DFT results

compound & system & theory & remark & ΔE relative to AbbA BaaB stacking [meV per unit cell] & vertical distance between the nearest atomic planes of adjacent layers [Å] & rigid-layer shear (C) mode frequency [1/cm] & wavenumber of the rigid-layer breathing mode [1/cm] \\
\hline
bilayer of GaSe-type GaInS2 (S-In-Ga-S from the bottom) on GaSe-type GaInS2 (S-Ga-In-S from the bottom) in AbbA CbbC stacking & atomic planes listed from the bottom, A/B/C for anions and a/b/c for cations & optB86b-vdW & not checked against measurements & 1.58 & 3.000 & 14.7 & 26.8 \\